Simulation summary

tetragonal O2 Pb1 Se1 Zr1 (P4/mmm) by DFT (PBEsol) => conduction-band effective mass 0.13 m₀